DFT results

the reaction Mo((CH3)3CN)2(N(CH3)2)2* + H* → Mo((CH3)3CN)2(N(CH3)2)* + HN(CH3)2* on Mo(110) precovered with 4.6 H per nm², 1.75 nm² cell | rev-vdW-DF2 (remark: this method missed its lab check on clean surfaces' barriers; the barrier may be too low, as DFT didn't follow the whole path; DFT didn't follow the whole path) | E_TS − E_IS, with the reactants adsorbed separately as the initial state: 1.56 eV
the reaction CH3C(CH)CHC(CH3)CH2O* + O* → CH3C(C)CHC(CH3)CH2O* + OH* on Ru(0001) | r2SCAN+rVV10//rev-vdW-DF2 (remark: the same calculation in rev-vdW-DF2 missed its lab check) | E_TS − E_IS, with the reactants adsorbed separately as the initial state: 1.56 eV